PBEsol ΔSCF on r²SCAN+rVV10 geometries gives a C atom (in C6H19HfInN3O2; bonded to 3 H and N; 1.3 Å above the adsorbate-free surface's top heavy atom) of the adsorbed product of the step In-O-H* + Hf(NMe2)4 → In-O-Hf(NMe2)3* + HNMe2 (earlier: InMe3 binds at O-H and loses Me as CH4, then H2O replaces the grafted group's Me with OH, releasing CH4 (twice)) on low-cristobalite SiO₂ (101) facet terminated by single silanols at 4.9/nm² (coverage = 0.61/nm2) (remark: not checked against measurements; the product may have lower forms) a core-level C 1s binding-energy shift relative to C bonded to 3 H and N in gaseous Hf(NMe2)4, a mean over 8 such atoms of -0.06 eV.

RPBE-D3//r²SCAN+rVV10 gives NH₂ adsorbate on Ge(111) with a complete Ge–Cl termination layer (0.80 intact molecules per nm²) (remark: not checked against measurements; distant slab atoms move, so it may depend on the cell's size) a binding energy to the surface (negative if bound) of -0.79 eV.

r²SCAN predicts that AsB in F4̄3m, No. 216 (under uniaxial tension along [211], all other stress components relaxed) has a transverse strain perpendicular to the loading direction and to [011̄] at 1% tensile strain of -0.1 %, a transverse strain perpendicular to the loading direction and to [011̄] at 2.5% tensile strain of -0.2 %, a transverse strain perpendicular to the loading direction and to [011̄] at 5% tensile strain of -0.5 %, a transverse strain perpendicular to the loading direction and to [011̄] at 7.5% tensile strain of -0.7 %, a transverse strain perpendicular to the loading direction and to [011̄] at 10% tensile strain of -0.9 % and a transverse strain perpendicular to the loading direction and to [011̄] at 12.5% tensile strain of -1.1 %.

r²SCAN gives a Si dangling bond back-bonded to three N atoms near the Si₃N₄/GaN(11̄00) interface (4.5 Å into the amorphous Si3N4 from interface 1, total charge 0, reaction: Si• + H2 → Si-H + H) (remark: one path at one site in one model; the released atom ends up bonded, not free; only H's modes are counted; not checked against measurements) a ΔZPE of the forward barrier for H of -0.164 eV, a ZPE(TS) − ZPE(initial state), D isotope of -0.116 eV, a ΔE_ZPE,rev (H) of -0.198 eV, a ZPE correction to the reverse activation energy (D) of -0.140 eV, a ZPE(final state) − ZPE(initial state), H isotope of 0.034 eV and a zero-point energy contribution to ΔE of reaction, with deuterium of 0.024 eV.

r²SCAN+rVV10 predicts that the reaction Co* + 2 HCl(g) + CO(g) → Co vacancy holding 2 H + CoCl2(CO)(g) at a top Co atom (originally bonded to 5 O) on bare CoO(100) (1.42 nm² cell) (remark: not checked against measurements; a structure isn't fully relaxed; another spin state is close in energy) has an overall ΔE per removed atom of -0.70 eV.

PBE0-D3(BJ)//ωB97X-D3(BJ) predicts that the gas-phase dissociation Ni(OH)(iPr-amd) → Ni(OH) + iPr-amd (iPr-amd: N,N'-diisopropylacetamidinato) (remark: not checked against measurements) has a bond cleavage energy at 0 K of 3.76 eV.

rev-vdW-DF2 predicts that the band of the rock of CH3 bonded to Si (the 3rd highest in wavenumber of 3 such; one mode per cell) at the reacting site after the step SiMe3(NMe2) → SiMe3* + NMe2* on uncovered GaN(101̄0) (supercell cross-section 1.0 nm²) (remark: not checked against measurements; the product may have lower forms) has a surface-normal component of the infrared intensity per cell of 0.0 km/mol.

HSE predicts that Ti on Mo's site beside a vacancy of Te in free-standing monolayer 2H-MoTe2 (remark: a lower bound, as the guest's own compounds aren't counted; not checked against measurements) has a neutral defect formation energy under Mo-rich conditions, with μ_Ti referenced to hcp Ti of 1.01 eV and a neutral defect formation energy under Te-rich conditions, with μ_Ti referenced to hcp Ti of 0.51 eV.

ωB97X-D3(BJ) predicts that the gas-phase reaction of Al(N(CH₃)₂)3 with atomic bromine to form Al(CH₃NCH₂)(N(CH₃)₂)2 and HBr has a bond length r(C–H) (reactant 1, reacting bond) of 1.11 angstrom, a first-reactant Mayer bond order for the C–H bond that undergoes reaction of 0.95, an Al partial charge in the first reactant (Hirshfeld scheme) of 0.58 e and a q(C) at the reaction center of reactant 1 (Hirshfeld) of -0.07 e.

HSE gives Ga on Al's site next to Li on Al's site in wurtzite AlN in P63mc (charge +1, spin 3/2, about Cs symmetry, nucleus: Al with 4 N at 1.87 to 1.89 Å, 1.89 Å from the atom with the most spin, mean of 2 alike) (remark: the isotropic part lacks core polarization) a ²⁷Al isotropic hyperfine coupling constant of -8.76 MHz and an axial part b of the aluminum-27 hyperfine interaction (A∥ = A_iso + 2b) of 0.39 MHz.

PBE0-D3(BJ) on r²SCAN+rVV10 geometries gives the reaction Te-O + H2O → Te-OH + H-O of one molecule with one Te-O bond in a-TeO₂ (breaking one 2.13 Å bond, chosen for its low saddle-point energy, between an attacked Te with 4 O ligands and a leaving O linking 2 Te at an angle of 112°) (remark: barely checked against measurements; a learned potential made the glass; other bonds change too; probably about 0.2 eV too low, to judge by coupled cluster on molecules; includes the molecule's move from another atom, where it may react more easily; a higher saddle may lie on the way) a barrier to reaction from the molecule's energetically most favourable state beside the bond of 0.67 eV.

r²SCAN+rVV10 gives the NbOI₂ monolayer (NbOI₂ structure type) (at +4% strain along the metal-oxygen chain axis with the other axis held, uniform polarization reversal at fixed lattice) (remark: not checked against measurements) a barrier to ferroelectric switching of 176.76 meV per 8-atom cell.